Simulation summary

## V2MoAu [P4/mmm]
HSE06 results
density of states within about 0.2 eV of the Fermi level: 0.824 states/eV per atom
mean Fermi velocity: 3.364 10⁵ m/s

## Pt3V2 [I4/mmm]
PBEsol+SOC results
density of states within about 0.2 eV of the Fermi level: 0.724 states/eV per atom

## MgAuPdZn [F-43m]
LDA results
density of states within about 0.2 eV of the Fermi level: 0.319 states/eV per atom
mean Fermi velocity: 10.96 10⁵ m/s

## Mo5Nb3 [P4/mmm]
WC results
density of states within about 0.2 eV of the Fermi level: 0.506 states/eV per atom

## TaW3 [Cmcm]
HSE06 results
density of states within about 0.2 eV of the Fermi level: 0.264 states/eV per atom

## BaGa3In [I4mm]
HSE06 results
density of states within about 0.2 eV of the Fermi level: 0.241 states/eV per atom

## CHfTeZr [P63mc]
LDA+SOC results
density of states within about 0.2 eV of the Fermi level: 0.241 states/eV per atom

## As3Ga4N [Amm2]
r²SCAN results
density of states within about 0.2 eV of the Fermi level: 0.093 states/eV per atom

## C2GeSc6Si [Fm-3m]
HSE06 results
density of states within about 0.2 eV of the Fermi level: 0.385 states/eV per atom

## Al2B4Hf3 [R32], +1.6% axial strain in the [1-100] direction
BEEF-vdW results
density of states within about 0.2 eV of the Fermi level: 0.135 states/eV per atom
energy relative to the unstrained cell: 2.778 meV/atom
uniaxial stress, positive in tension: 4.419 GPa

## Ga2AlPSb2 [P3m1]
r²SCAN+SOC results
density of states within about 0.2 eV of the Fermi level: 0.024 states/eV per atom

## LaHfAs [P4/nmm]
SCAN results
density of states within about 0.2 eV of the Fermi level: 0.683 states/eV per atom

## SnTe2 [I4/mmm]
HSE06 results
density of states within about 0.2 eV of the Fermi level: 0.566 states/eV per atom

## Au3Ba2Ga [Pmm2]
BEEF-vdW results
density of states within about 0.2 eV of the Fermi level: 0.582 states/eV per atom

## LiMoOsAl [F-43m], +1.2% biaxial strain in the (001) plane
r²SCAN results
density of states within about 0.2 eV of the Fermi level: 0.100 states/eV per atom
energy relative to the unstrained cell: 3.387 meV/atom
mean in-plane stress, positive in tension: 3.273 GPa

## AgHfMgZn [F-43m]
HSE06 results
density of states within about 0.2 eV of the Fermi level: 0.333 states/eV per atom
mean Fermi velocity: 7.760 10⁵ m/s
shear modulus (Hill average): 44.14 GPa
Young's modulus (Hill average): 114.4 GPa
elastic constant C11: 125.4 GPa
elastic constant C12: 77.61 GPa

## LaAl3 [Pm-3m]
r²SCAN results
remark: doubtful
density of states within about 0.2 eV of the Fermi level: 0.415 states/eV per atom
mean Fermi velocity: 6.565 10⁵ m/s

## BaTa2P2 [I4/mmm], on the lattice of BaV2P2
r²SCAN results
density of states within about 0.2 eV of the Fermi level: 0.356 states/eV per atom
Drude plasma energy (mean over directions): 4.398 eV
Drude plasma energy (in the basal plane): 5.070 eV
Drude plasma energy (along c): 2.574 eV
resistivity times mean free path, ρλ (mean over directions): 17.81 10⁻¹⁶ Ω m²
resistivity times mean free path, ρλ (in the basal plane): 14.56 10⁻¹⁶ Ω m²

## Ca4Pd4ZnHg [C2/m]
LDA results
density of states within about 0.2 eV of the Fermi level: 0.420 states/eV per atom

## Cu2Ni3Y [P6/mmm], (0001) biaxial strain, ε = +0.75%
WC results
density of states within about 0.2 eV of the Fermi level: 0.698 states/eV per atom
energy relative to the unstrained cell: 0.983 meV/atom
mean in-plane stress, positive in tension: 2.076 GPa

## AuCu4Er [F-43m], (001) biaxial strain, ε = -2.4%
PBEsol results
density of states within about 0.2 eV of the Fermi level: 1.372 states/eV per atom
spin polarisation near the Fermi level: -58.44 %
largest spin moment on one atom: 2.603 μB
energy relative to the unstrained cell: 10.36 meV/atom
mean in-plane stress, positive in tension: -5.093 GPa

## Ag4Al5Cu [P4/mmm]
r²SCAN results
density of states within about 0.2 eV of the Fermi level: 0.350 states/eV per atom

## Ge2Ti [I4/mmm], in the unit cell of WGe2
rSCAN results
density of states within about 0.2 eV of the Fermi level: 0.811 states/eV per atom
mean Fermi velocity: 4.679 10⁵ m/s

## Ni2SbSn [R-3m], in the unit cell of Au2SnSb
MS-PBEl results
density of states within about 0.2 eV of the Fermi level: 0.717 states/eV per atom
mean Fermi velocity: 5.181 10⁵ m/s

## LaN2Zr [R-3m]
MS0 results
density of states within about 0.2 eV of the Fermi level: 0.257 states/eV per atom
mean Fermi velocity: 7.550 10⁵ m/s

## AgAlZr2 [Pmmm]
r²SCAN results
density of states within about 0.2 eV of the Fermi level: 0.809 states/eV per atom
mean Fermi velocity: 4.168 10⁵ m/s
resistivity times mean free path, ρλ (mean over directions): 10.01 10⁻¹⁶ Ω m²

## Sc2AuZnSi2 [P-6m2], on the lattice of La2AuZnSi2
WC results
density of states within about 0.2 eV of the Fermi level: 0.718 states/eV per atom

## fluorite-type PtSn2, (110) in-plane biaxial strain of +2.4%, no out-of-plane cell relaxation
HSE06 results
density of states within about 0.2 eV of the Fermi level: 0.293 states/eV per atom
mean Fermi velocity: 10.48 10⁵ m/s
energy relative to the unstrained cell: 18.55 meV/atom
mean in-plane stress, positive in tension: 5.212 GPa

## Ge2Ru [C2/m], under 10 GPa
WC results
density of states within about 0.2 eV of the Fermi level: 0.206 states/eV per atom

## C2NTi3 [P-3m1], in the unit cell of Zr3C2N
PBEsol results
density of states within about 0.2 eV of the Fermi level: 0.305 states/eV per atom
Drude plasma energy (mean over directions): 4.064 eV
Drude plasma energy (in the basal plane): 4.431 eV
Drude plasma energy (along c): 3.207 eV
resistivity times mean free path, ρλ (mean over directions): 15.45 10⁻¹⁶ Ω m²
resistivity times mean free path, ρλ (in the basal plane): 13.05 10⁻¹⁶ Ω m²

## TaCo [Pm-3m]
HSE06 results
remark: not the ground state
density of states within about 0.2 eV of the Fermi level: 0.193 states/eV per atom
spin polarisation near the Fermi level: 28.72 %
largest spin moment on one atom: 1.888 μB

## Hf2PdSb3 [P-4m2]
r²SCAN results
density of states within about 0.2 eV of the Fermi level: 0.480 states/eV per atom